{"compound": "TaNbW2", "space_group": "Fm-3m", "method": "hybrid DFT (HSE06)", "formation energy [eV per atom]": -0.1}
{"compound": "FeRh2Ti3", "space_group": "P4/mmm", "method": "RPA@r²SCAN", "formation energy [eV per atom]": -0.6}
{"compound": "Fe3Zn", "space_group": "Immm", "method": "MACE-MPA-0 (machine-learned potential)", "formation energy [eV per atom]": 0.0}
{"compound": "Cd4PbSe5", "space_group": "I-4", "method": "PET-OMAD-S (machine-learned potential)", "formation energy [eV per atom]": -0.5}
{"compound": "Co2GaHf2InIr2", "space_group": "I-4", "method": "PET-OMat-S (machine-learned potential)", "formation energy [eV per atom]": -0.5}
{"compound": "Ni2Se3", "space_group": "Cmcm", "method": "vdW-DF-cx", "remark": "doubtful: it includes the strain energy of another functional's geometry", "formation energy [eV per atom]": 0.0}
{"compound": "Pb3CdSSe3", "space_group": "P4mm", "method": "WC", "formation energy [eV per atom]": -0.6}
{"compound": "Al4GaInN2P4", "space_group": "Cm", "method": "rSCAN", "remark": "doubtful: it includes the strain energy of another functional's geometry", "formation energy [eV per atom]": -0.7}